Calculated properties

At the DFT-PBEsol level, intermetallic CoAg (space group Cmmm, No. 65) shows a N(E) within ~0.2 eV of EF of 1.150 states/eV per atom, an average band velocity magnitude at EF of 3.161 10⁵ m/s, a spin polarization near EF of -74.87 % and a maximum site-projected spin moment of 1.839 μB.
According to DFT-PBEsol, B3AlP4 (space group P-4m2, No. 115) has a ρ of 2.818 g/cm^3, a mean nearest-neighbor separation of 2.030 Å, a cell length a of 3.323 Å, a unit-cell parameter c of 9.782 Å and a B-site bond length averaged over the 4 nearest neighbours of 1.995 Å.